Sr4GeTeBr2 (P2/m) | r2SCAN+rVV10 | density-of-states mass of conduction electrons: 0.50 m₀ | effective DOS Nc (T = 300 K): 8.8e+18 cm⁻³ | energy separation between the two lowest conduction bands: 0.03 eV | effective hole mass: 0.74 m₀ | density of states effective mass of holes: 1.9 m₀ | effective density of states in the valence band at 300 K: 6.8e+19 cm⁻³
rhombohedral V3ScCs2F12 (R-3m) | r2SCAN+U | NN V–F separation: 2.00 angstrom | NN Sc–F separation: 2.01 angstrom | NN Cs–F separation: 3.20 angstrom
tetragonal Os2PrSi2 (I4/mmm) | DFT (r2SCAN) | plasma frequency: 4.70 eV | root-mean-square Fermi velocity: 5.66 ×10⁵ m/s | ρ0λ product: 13.7 ×10⁻¹⁶ Ω m² | min. plasma freq.: 3.95 eV | largest principal value of ωp: 5.92 eV | resistivity–mean free path product along the best axis: 9.49 ×10⁻¹⁶ Ω m²
Mo2NiB2 (P4/mbm) | DFT (r2SCAN) | bulk modulus B0: 312 GPa